1. ordered Sn0.5Si0.5O2 (F-43m, #216): rigid-ion Morse (force field) lowest zone-center optical phonon frequency (negative if imaginary) 76.52 cm^-1